Computed values

According to HSE06 ΔSCF on r²SCAN+rVV10 geometries, a Hf atom (in C6H16HfN2; bonded to 2 N, and to 3 O of the surface) of the adsorbed product of the step O-H* + O-Hf(NEtMe)3* → (O)2Hf(NEtMe)2* + HNEtMe (earlier: Hf(NEtMe)4 binds at O-H and loses NEtMe as HNEtMe) on hydroxylated (-111) face of monoclinic-phase HfO2 bearing 2.3 terminal and 2.3 bridging OH groups per square nanometer (areal coverage of 0.76 per square nanometer) (remark: not checked against measurements; the product may have lower forms; less sure for a transition metal in a compound) has a Hf 4f7/2 BE shift (ref. Hf bound to 4 N in gaseous TEMAH) of 0.42 eV.
At the HSE06 level, Al,Sc-codoped polar orthorhombic (Pca2_1) Hf0.5Zr0.5O2 with Al on 6.25% and Sc on 6.25% of the cation sites and compensating vacancies on 3.12% of the O sites (fully relaxed, single Hf14Zr14Al2Sc2O62 SQS) (remark: a more distorted form of the stress-free polar phase is lower) shows a direction-averaged clamped-strain static permittivity of 28.3, a static dielectric constant along the long a axis at fixed strain of 20.0, a static dielectric constant along b at fixed strain of 26.9 and a static dielectric constant along the polar c axis at fixed strain of 38.1.
According to ωB97M-V//ωB97X-D3(BJ), the unimolecular decomposition of the free CClBr2 cation to Cl + CBr2⁺ (remark: not checked against measurements) has a fragmentation energy at 0 K of 3.93 eV.
According to ωB97M-V/SMD//B3LYP-D4, the aqueous cleavage of the B-F bond of [B(OH)F2-F]⁻ by water (helped by HF) (3 further explicit waters, etchant at 1 mol/L, dissociative path) (remark: this method missed its lab check; no saddle was found, so a constrained structure stands in for it) has a Gibbs energy at 25 °C of the second transition state, where the boron–oxygen bond forms, referenced to infinitely separated reactants of 84.1 kJ/mol.
At the HSE06 level, an oxygen–zirconium divacancy in monoclinic ZrO2 in P2_1/c, monoclinic (charge -3, spin 1/2, on the O site with 3 Zr at a mean 2.09 Å, about C1 symmetry, nucleus: Zr with 6 O at 2.05 to 2.27 Å, 3.43 Å from the atom with the most spin) (remark: hardly checked against measurements for such a metal; the orbital term is left out, and may be large; the isotropic part lacks core polarization) shows an anisotropic component (A∥ − A_iso)/2 of the ⁹¹Zr hyperfine tensor of -12.3 MHz.
According to ωB97M-V//PBE0-D3(BJ), the gas-phase reaction BHMe2 → BHMe + Me (remark: not checked against measurements) has a bond dissociation energy at 298 K (as an enthalpy) of 444.6 kJ/mol, a ΔrG (298 K, 1 bar) of 399 kJ/mol, a ΔrG (500 K, 1 bar) of 366 kJ/mol and a ΔrG (700 K, 1 bar) of 333 kJ/mol.
According to harmonic transition-state theory on rev-vdW-DF2, the surface step CH2CHCH(CH2)O* + O* → CH2CH(O)CHCH* + OH* on the (111) face of iridium (remark: this method missed its lab check on barriers) has a log10 of the site-normalized forward rate constant in s⁻¹ at unit coverages, 200 °C of -0.1, a log10 of the site-normalized forward rate constant in s⁻¹ at unit coverages, 300 °C of 2.2, a log10 of the site-normalized forward rate constant in s⁻¹ at unit coverages, 400 °C of 3.8 and a log10 of the site-normalized backward rate constant in s⁻¹ at unit coverages, 300 °C of 4.4.
At the DD-PBE0 on HSE06 geometries level, an Al-on-N antisite in 2H-AlN (charge -1, spin 1/2, about Cs symmetry, nucleus: Al with 4 Al at 2.25 to 2.27 Å, part of the defect and with the most spin) shows a ²⁷Al quadrupolar coupling constant of 24.3 MHz and a net spin within the atom's Voronoi cell of 0.381 electrons.
At the r²SCAN+rVV10 level, atomic O adsorbed on hydroxylated hexagonal La2O3(0001), with 10.0 OH per nm² (surface concentration 0.83E14 cm-2) (remark: one of several forms of this termination; the surface is metastable, as it has a lower form; a bond of the surface opens) shows a net QTAIM charge of the adsorbate of -1.32 e, a vacuum level shift ΔE_vac due to adsorption of 0.40 eV and an unsigned net spin moment of the adsorbate by Hirshfeld population analysis of 0.00 Bohr magnetons.
According to rev-vdW-DF2, HCN/CoSi2(110) with mixed Co/Si termination has a shortest adsorbate-to-substrate C–Si bond distance of 1.93 angstrom, a shortest adsorbate-to-substrate C–Co bond distance of 2.04 angstrom, a shortest adsorbate-to-substrate N–Si bond distance of 1.74 angstrom, a shortest adsorbate-to-substrate N–Co bond distance of 2.00 angstrom, an intramolecular C–H bond length of the adsorbed species of 1.10 angstrom and an intramolecular C–N bond length of the adsorbed species of 1.33 angstrom.
At the LAK on r²SCAN geometries level, a Ga atom (neighbours O at 1.84, 1.85, 1.87 and 1.87 Å; nearest metal Zn at 2.80 Å; 5.1 Å from the defect) at an O vacancy (charge +1; the missing O was bonded to 3 Ga; nearest metals Ga at 2.0 Å, Ga at 2.4 Å, Ga at 2.5 Å, Ga at 3.1 Å and Zn at 3.5 Å) in amorphous Ga-Zn-O with Ga:Zn = 5:1 (remark: not checked against measurements; a learned potential made the glass; the isotropic part lacks core polarization; this form is never the stable one in HSE06) shows a ⁶⁹Ga Fermi-contact hyperfine constant of 99.0 MHz, a smallest-magnitude principal value of the ⁶⁹Ga hyperfine tensor of 96.0 MHz, a principal value of A(⁶⁹Ga) with the second-largest magnitude of 96.0 MHz and a largest-magnitude principal value of the ⁶⁹Ga hyperfine tensor of 106 MHz.
At the r²SCAN level, the Σ17 [1-10](334) STGB of an fcc aluminum bicrystal (remark: not checked against measurements) shows a work of separation of the interface of 1.49 J/m2.
At the r²SCAN+rVV10//rev-vdW-DF2 level, the elementary step SiCl3I* → SiCl3* + I* at the Ni/Si-terminated (111) surface of NiSi (remark: not checked against measurements) shows a reaction energy relative to isolated adsorbed species, without coadsorbate interactions of -1.79 eV.
According to PBE0-D3(BJ)//ωB97X-D3(BJ), the reaction TiHCl3(g) + e⁻ → TiCl3⁺(g) + H(g) + 2e⁻ (remark: not checked against measurements) has a thermodynamic threshold (T = 0 K) of 10.97 eV.
At the ωB97M-V//ωB97X-D3(BJ) level, the unimolecular decomposition of the free NHBr2 cation to H + NBr2⁺ (remark: not checked against measurements) shows a fragmentation energy at 0 K of 3.99 eV.
According to r²SCAN + transition-state theory with r²SCAN vibrations, a single molybdenum adatom on the (110) surface of body-centered cubic molybdenum (ideal bulk-truncated surface) (remark: this method missed its lab check) has a lg D_defect (D in cm²/s, 300 °C, ⊥ [001]) of -7.6, a log10 of the mass-transport surface diffusion coefficient multiplied by layer thickness (δD, cm³/s) at 100 °C, ⊥ [001] of -33.6, a log10 of the mass-transport surface diffusion coefficient multiplied by layer thickness (δD, cm³/s) at 300 °C, ⊥ [001] of -25.3 and a log10 of the mass-transport surface diffusion coefficient multiplied by layer thickness (δD, cm³/s) at 400 °C, ⊥ [001] of -23.0.
At the r²SCAN on HSE06 geometries level, Cl on C's site in C in Fd-3m (charge -2, spin 1/2, about Cs symmetry, nucleus: C with 4 C at 1.54 to 1.56 Å, 2.55 Å from the atom with the most spin, mean of 2 alike) (remark: in a test radical the isotropic part was over 25% off the all-electron value) shows a ¹³C isotropic hyperfine parameter a_iso of 12.4 MHz and a b(¹³C) (where A∥ = a + 2b) of 1.09 MHz.
At the harmonic transition-state theory on rev-vdW-DF2 level, the reaction CH3N(CH2)CH3* → N(CH3)2* + CH2* on Al-terminated Al3Ta(110) (remark: this method missed its lab check on barriers) shows a decadic logarithm of the forward rate coefficient in s⁻¹ at 200 °C of -2.0, a decadic logarithm of the forward rate coefficient in s⁻¹ at 300 °C of 0.8, a decadic logarithm of the forward rate coefficient in s⁻¹ at 400 °C of 2.8 and a log10 of the site-normalized backward rate constant in s⁻¹ at unit coverages, 300 °C of -3.5.
At the r²SCAN level, an O atom (bonded to 1 In, 1 Ga and 1 Zn; to 1 In, 1 Ga and 2 Zn without the defect; 2.69 Å from the defect) at interstitial H (charge +1; as a hydroxyl; nearest metals Ga at 2.4 Å, In at 2.7 Å, Zn at 2.9 Å, In at 2.9 Å and Zn at 3.2 Å) in low-density a-InGaZnO4 (ρ = 4.75 g/cm³) (remark: such values missed their lab check; a learned potential made the glass) shows a ¹⁷O C_Q of -3.77 MHz and a ηQ of 0.69.
At the transition-state theory on optB88-vdW//r²SCAN+rVV10 level, (cyclopentadienyl)tris(dimethylamido)hafnium adsorbed on a full inhibitor layer of aniline (bound by aniline → C6H6N* + ½ H2; 5.4 per nm²), less one molecule per cell, on pristine Cu(111) (cell footprint 1.48 nm²) (remark: not checked against measurements; with estimated vibrations) shows a log10 of the rate coefficient for molecular desorption in s⁻¹ at 150 °C of 10.6 and a log10 of the rate coefficient for molecular desorption in s⁻¹ at 250 °C of 12.3.
At the r²SCAN+rVV10 level, a single Rh adatom at an A step (with a square microfacet), with In in every second site of its edge, of Rh(111) (remark: this method missed its lab check on barriers; the slab's magnetism may be an artefact; the added element's arrangement is assumed) shows a hop barrier on the terrace at the top of the step of 0.181 eV, a migration barrier along the step bottom, by hopping of 0.695 eV, an ES barrier for descent by hopping, E_saddle(step) − E_saddle(terrace) of 0.803 eV and an Ehrlich–Schwoebel barrier for exchange (step-descent saddle energy minus terrace saddle energy) of 0.065 eV.
At the ωB97X-D3(BJ) level, the product complex (PC) for the silylation MoF5(g) + SiH4(g) → Mo(SiH3)F4(g) + HF(g) (spin-1/2 state) shows a distance between the Mo and F atoms whose bond is broken in the reaction of 2.77 angstrom, a molybdenum-fluorine bond order from Mayer analysis for the bond that the reaction breaks of 0.15, a distance between the H and Si atoms whose bond is broken in the reaction of 4.82 angstrom, a hydrogen-silicon bond order from Mayer analysis for the bond that the reaction breaks of 0.00, a Mo–Si distance (bond formed in the reaction) of 2.51 angstrom and a Mayer bond order of the Mo–Si bond formed in the reaction of 1.00.
At the a collision-limit estimate on CCSD(T)//PBE0-D3(BJ) level, the gas-phase reaction TaI → Ta + I (remark: not checked against measurements; spin-orbit coupling is treated only roughly; a ground state's spin is unsure) shows an upper bound on log10(k∞/s⁻¹) at 200 °C of -13.4, an upper bound on log10(k∞/s⁻¹) at 300 °C of -8.5 and an upper bound on log10(k∞/s⁻¹) at 400 °C of -5.2.
According to scalar-relativistic r²SCAN, an isolated neutral C–Fe atom pair (lowest electronic state identified) has a HOMO eigenvalue at an interatomic distance of 0.8 Å of -2.06 eV, a HOMO eigenvalue at an interatomic distance of 0.9 Å of -3.75 eV, a HOMO eigenvalue at an interatomic distance of 1 Å of -4.01 eV, a HOMO eigenvalue at an interatomic distance of 1.1 Å of -4.29 eV, a HOMO eigenvalue at an interatomic distance of 1.2 Å of -4.56 eV and a HOMO eigenvalue at an interatomic distance of 1.3 Å of -4.78 eV.